Simulation summary

compound; system; theory; remark; Arrhenius desorption activation energy of the intact molecule at 250 °C [eV]; common logarithm of k_des in s⁻¹ for the molecularly adsorbed species leaving intact at 150 °C; common logarithm of k_des in s⁻¹ for the molecularly adsorbed species leaving intact at 250 °C; common logarithm of k_des in s⁻¹ for the molecularly adsorbed species leaving intact at 350 °C
a-SiO2 with a surface OH coverage of 4.1 per nm²; "HfCl4 adsorbed on a full inhibitor layer of (dimethylamino)trimethylsilane (bound by SiMe3(NMe2) + H* → SiC3H9* + C2H7N; 2.8 per nm²), less one molecule per cell,, A = 1.45 nm² per cell"; transition-state theory on optB88-vdW//r2SCAN+rVV10; "not checked against measurements; one patch of a glass that a learned potential made; the slab has a lower form; with estimated vibrations"; 0.97; 5.9; 8.1; 9.6